Simulation summary

rev-vdW-DF2 predicts that the band of the O-H stretch of weakly hydrogen-bonded OH bonded to Si (the higher in wavenumber of 2 such; one mode per cell) at the reacting site before the step Hf-O-H* + ZrCl4 → Hf-O-ZrCl3* + HCl (earlier: HfCl4 binds at O-H and loses Cl as HCl, then H2O replaces the grafted group's Cl with OH, releasing HCl (three times)) on α-cristobalite SiO2(101) surface with 4.9 single silanol groups per nm² (1.6 nm² surface cell) has a mean length of the stretching bonds of 0.977 Å.
RPBE//rev-vdW-DF2 gives Ir(CH2CHCCH2)* on Ir(111) (remark: the same calculation in rev-vdW-DF2 missed its lab check) a formation energy (against Ir(s), CH4(g) and H2(g)) of 5.71 eV.
HSE06 + Boltzmann transport with a constant mean free path predicts that MgAgSb (space group F-43m, no. 216) (cell and coordinates from the r²SCAN meta-GGA) (remark: the same calculation in r2SCAN missed its lab check; without dispersion, so weakly bound layers or chains may lie too far apart; the mean Hall coefficient's sign depends on the scattering that is assumed) has an ordinary weak-field Hall coefficient at 295 K (negative if electron-like) of 1.08 ×10⁻¹⁰ m³/C.
RPBE//rev-vdW-DF2 gives the reaction Ru(CH3)Cp(CO)2(g) + CH3OH(g) → Ru(s) + CpH(g) + HCHO(g) + 2 CO(g) + CH4(g) (remark: this method missed its lab check, putting depositions too far uphill) an electronic reaction energy of 1.78 eV, a reaction free energy with each gas at 1 bar (200 °C) of -0.51 eV, a reaction free energy with each gas at 1 bar (300 °C) of -0.93 eV and a reaction free energy with each gas at 1 bar (400 °C) of -1.34 eV.
optB88-vdW//rev-vdW-DF2 predicts that the reaction CHNH* → CNH* + H* on Co/Si-terminated CoSi(100) (remark: the same calculation in rev-vdW-DF2 missed its lab check) has an activation barrier from the adsorbed reactant of 0.99 eV.
r2SCAN-D4//ωB97X-D3(BJ) predicts that the electron-induced dipolar dissociation of gaseous HNO3 into NO3⁻ and H⁺ (parent molecule: nitric acid) (remark: not checked against measurements) has a thermochemical threshold energy at 0 K of 14.03 eV.
HSE06 on r2SCAN geometries gives an O atom (bonded to 3 In; to 3 In and 1 Zn without the defect; 2.25 Å from the defect) at an O vacancy (charge +2; the missing O was bonded to 2 In, 1 Ga and 1 Zn; nearest metals Ga at 2.1 Å, In at 2.4 Å, Zn at 2.6 Å, In at 2.8 Å and Zn at 3.2 Å) in InGaZnO4 in the amorphous state (remark: such values missed their lab check; a learned potential made the glass; includes a lasting rearrangement of the glass) a quadrupole coupling C_Q of ¹⁷O of 4.15 MHz.
HSE06 + Boltzmann transport with a constant mean free path gives SrHg2In2 (space group I4/mmm, no. 139) (cell and coordinates from the r²SCAN meta-GGA) (remark: not checked against measurements) a transverse orbital magnetoresistance Δρ/ρ (averaged over three axes, with field times mean free path at 100 T nm) of 2.2 %, a transverse orbital magnetoresistance Δρ/ρ (averaged over three axes, with field times mean free path at 1000 T nm) of 54 %, a longitudinal orbital magnetoresistance Δρ/ρ (averaged over three axes, with field times mean free path at 100 T nm) of 0.79 % and a longitudinal orbital magnetoresistance Δρ/ρ (averaged over three axes, with field times mean free path at 1000 T nm) of 14 %.
r2SCAN predicts that an O atom (bonded to 2 In and 2 Zn; 3.08 Å from the defect) at an O vacancy holding two H (charge +2; as one H on metal and a hydroxyl; the missing O was bonded to 2 In and 1 Zn; nearest metals Zn at 1.9 Å, In at 2.0 Å, In at 2.3 Å, In at 3.2 Å and In at 3.4 Å) in amorphous In-Zn-O with In:Zn = 1:1 (remark: such values missed their lab check; a learned potential made the glass) has a quadrupole coupling C_Q of ¹⁷O of -3.02 MHz and a field-gradient asymmetry η of 0.28.
LC-ωPBE-D3(BJ)/SMD//B3LYP-D4 predicts that the aqueous reaction CH6O6Si4 (SMILES C[Si]12O[SiH]3O[SiH](O[SiH](O3)O1)O2) + H3PO4 → CH9O10PSi4 (SMILES C[Si]1(OP(=O)(O)O)O[SiH]2O[SiH](O)O[SiH](O2)O1) (1 molar in pure water, molecules treated as undissociated, explicit solvent omitted) (remark: checked against only a few measurements) has a Gibbs energy of reaction at 25 °C of -51.2 kJ/mol.
RPBE-D3//r2SCAN+rVV10 predicts that HBr on Si(100)-(2×1) where every dimer carries one OH on one atom and one H on the other, the OH always on the same side of the row (coverage 0.85 per nm², reacted: split into Br (unbound) and H (on O), 1 Br-H bond opened) (remark: not checked against measurements; other products may be lower) has a reactive adsorption energy from the gas (negative if exothermic) of -0.38 eV.
r2SCAN-D4//ωB97X-D3(BJ) predicts that dissociative electron attachment to gas-phase Zr(SH)2 forming SH⁻ and Zr(SH) (remark: not checked against measurements; a ground state's spin is unsure) has a thermochemical threshold energy at 0 K of 1.80 eV.
HSE06 predicts that a manganese interstitial (Mn_i) in C (space group Fd-3m, no. 227) (remark: a lower state may be missing; less sure for a partly filled d or f shell; the host's gap may be too narrow; this method missed its lab check) has a transition level above valence band (+1/0) of 1.81 eV, a transition level below conduction band (+1/0) of 3.48 eV, a transition level above valence band (0/-1) of 3.40 eV and a transition level below conduction band (0/-1) of 1.90 eV.
ωB97X-D3(BJ) gives the gas-phase conversion of In(CH3)3 to In(SiH3)(CH3)2 via silylation by SiH4 with release of CH4 a reaction entropy at 298 K and 1 bar of 0.5 J/(mol K) and a zero-point contribution to the reaction enthalpy of 7.0 kJ/mol.
r2SCAN ΔSCF on r2SCAN+rVV10 geometries predicts that a surface Hf atom (bonded to 5 O and N; 1.3 Å below the surface's top heavy atom; one of 4 alike) of aminated m-HfO2(001) with 3.8 bridging NH2/nm² and 3.8 bridging OH/nm² (remark: its lab check passed, but had no case like this; the surface is metastable, as it has a lower form; less sure for a transition metal in a compound) has a core-level Hf 4f7/2 binding-energy shift (relative to the substrate's own line) of -0.20 eV, an initial-state part of the Hf 4f7/2 shift (relative to the substrate's own line) of -0.40 eV and a final-state (screening) part of the Hf 4f7/2 shift (relative to the substrate's own line) of 0.20 eV.
binary-encounter-Bethe (BEB) theory on Hartree-Fock orbitals with an ωB97M-V threshold predicts that gaseous Pt(MeCp)Me (name: methyl(methylcyclopentadienyl)platinum) (remark: not checked against measurements; Hartree-Fock's electronic state may differ from DFT's; a ground state's spin is unsure) has a total electron-impact ionization cross section at 50 eV of 21.7 Å², a total electron-impact ionization cross section at 70 eV of 22.9 Å², a total electron-impact ionization cross section at 100 eV of 22.3 Å², a total electron-impact ionization cross section at 200 eV of 17.8 Å², a total electron-impact ionization cross section at 500 eV of 10.5 Å² and a total electron-impact ionization cross section at 1000 eV of 6.37 Å².
r2SCAN gives GaAs (space group F-43m, no. 216) (stretched along [111] with all other stress components relaxed to a constant 2 GPa hydrostatic tension, stress and strain in excess of their hydrostatic values) a transverse strain (perpendicular to the load and to [1-10], at 13.8% tensile strain) of -1.0 %, a transverse strain (perpendicular to the load and to [1-10], at 15% tensile strain) of -1.0 % and a transverse strain (perpendicular to the load and to [1-10], at 17.5% tensile strain) of -0.9 %.
harmonic transition-state theory on rev-vdW-DF2 gives the reaction CH3CH(CH2)OH* → CH3C(CH2)OH* + H* on Mo(110) (remark: this method missed its lab check on barriers) a log10 of the forward rate constant in s⁻¹ (200 °C) of 11.7, a log10 of the forward rate constant in s⁻¹ (300 °C) of 11.9, a log10 of the forward rate constant in s⁻¹ (400 °C) of 12.1 and a log10 of the backward rate constant in s⁻¹ (300 °C, per site at unit coverages) of 5.9.
HSE06 on r2SCAN+rVV10 geometries gives tetragonal P42/nmc HfO2 with Si substituting 6.25% of the cations (film constrained in plane to the (001) net of the polar phase, biaxially strained by -3%, own lowest-energy orientation, alloy modeled by one Hf30Si2O64 SQS) (remark: not checked against measurements; the tetragonal cell is distorted, and is tetragonal only on average) a calculated band gap (counting any defect levels) of 6.1 eV.
RPBE//rev-vdW-DF2 predicts that the surface reaction SiH3OCH(CH2N(CH3)2)(CH3)(ads) → dmap(ads) + SiH3(ads) on NiSi2(111) (Si termination) (dmap: 1-dimethylamino-2-propoxide) (remark: it probably has a faster way to split) has an energy of the transition state relative to the gas-phase reactant of 1.23 eV.
r2SCAN molecular dynamics predicts that a primary knock-on aluminum atom in AlN (space group P63mc, no. 186) (wurtzite phase, primary knock-on atom with 4 N nearest neighbors, 192-atom simulation cell, T = 0 K, initial velocity along [0.91 -0.22 -0.69 -1], 48° from the vector to a nearest neighbor, aimed 0.9 Å wide of the N atom 4.3 Å ahead, one 42.8 eV recoil event) has a kinetic energy of the struck atom (at 35.96 fs) of 2.43 eV, a kinetic energy of the struck atom (at 55.82 fs) of 0.57 eV, a kinetic energy of the struck atom (at 81.74 fs) of 0.15 eV, a kinetic energy of the struck atom (at 121.57 fs) of 0.04 eV, a kinetic energy of the struck atom (at 182.83 fs) of 0.06 eV and a kinetic energy of the struck atom (at 270.62 fs) of 0.19 eV.
RPBE//rev-vdW-DF2 gives the dissociation of adsorbed CCHCHCHCCH2CH2CHO into adsorbed CCHCHCHCCH2CH2CO and H on Rh(111) (remark: not checked against measurements) a reaction energy (each species adsorbed separately) of -0.75 eV.
scalar-relativistic r2SCAN predicts that a free pair of neutral lithium and zirconium atoms (lowest electronic state found, relative to the separated-atom limit) (remark: not checked against measurements) has an interaction energy (0.35 Å apart) of 768.2 eV, an interaction energy (0.4 Å apart) of 554.5 eV, an interaction energy (0.45 Å apart) of 405.3 eV and an interaction energy (0.5 Å apart) of 301.2 eV.
r2SCAN+rVV10 predicts that the etch step *WOF + *F → WOF2(g) (the W is an adatom, and takes F from the terrace) on W(110) with its terrace covered by 3.5 F per nm² (1.13 nm² supercell) (remark: a structure isn't fully relaxed; its electronic state is in doubt; the open-shell product is less sure) has a zero-point correction to the reaction energy (to the separated products) of -0.03 eV.